Computed values

- monoclinic Ag3O4(0 1 0) surface in P2_1/c, slab thickness = 4.6 Å: LDA work function 6.7 eV
- orthorhombic InSnGaTe3 in Fmm2: HISS calculated band gap 0.0 eV
- tetragonal EuRh2Ge2(1 0 0) surface in I4/mmm, slab thickness = 8.2 Å: MACE-MPA-0 (machine-learned potential) surface energy 1.2 J/m2
- monoclinic HfTi2Ni2Si3 in Pm: PBEsol density of states within about 0.4 eV of the Fermi level 0.839 states/eV per atom
- orthorhombic HfPdSi2(0 1 0) surface in Pmc2_1, slab thickness = 20.9 Å: r²SCAN+rVV10+SOC (remark: doubtful: it includes the strain energy of another functional's geometry) surface energy 2.8 J/m2
- orthorhombic La2TiZnBiAsO2 in I2_12_12_1: r2SCAN mean distance from Bi to its 4 nearest neighbours 2.786 Å
- monoclinic Sr3Cr2O8(1 0 0) surface in C2, slab thickness = 8.6 Å: HSE06 magnetic moment 0.2 μB/atom
- monoclinic ordered In0.5Al0.5Cl3 in C2, freestanding sheet, 2 layers thick: r²SCAN+rVV10 ionization potential 8.3 eV
- CuAl7 in P1, neutral Cu vacancy, 32-atom cell: r2SCAN density of states within about 0.4 eV of the Fermi level 0.337 states/eV per atom
- triclinic In2SiO5 in P-1, neutral native Si interstitial (Si_{i}), 32-atom supercell, referenced to the pure elements: LDA (remark: doubtful: it includes the strain energy of another functional's geometry) formation energy 2.3 eV
- CaAlSi in I41md, (100) surface, 6.3 Å film: LDA density of states within about 0.2 eV of the Fermi level 0.711 states/eV per atom
- tetragonal Ag2CuInS4(1 0 0) surface in I-4, slab thickness = 5.6 Å: HSE06 ionization potential 6.0 eV
- monoclinic Ti2V3C4(0 0 1) surface in C2/m, slab thickness = 19.0 Å: HSE06 calculated band gap 0.0 eV
- hexagonal BaPdAg in P-6m2, Pt-for-Ag substitution (PtAg), 1 out of 12: PET-OMAD-S (machine-learned potential) substitution energy -0.5 eV
- monoclinic Sc2AgGa2 in C2/m: r2SCAN volume 19 Å³/atom
- rhombohedral Zr4P3S in R-3m, neutral P antisite on the S site (PS), 32-atom supercell, referenced to the pure elements: r²SCAN+SOC (remark: doubtful: it includes the strain energy of another functional's geometry) formation energy 0.3 eV